Q: What does r2SCAN give for PdPt5Ge3 (space group Amm2) (remark: doubtful: the cell and its end members may not have kept one structure)?
A: The energy of mixing from Pt2Ge and Pd2Ge in the P-62m structure is -22.56 meV/atom.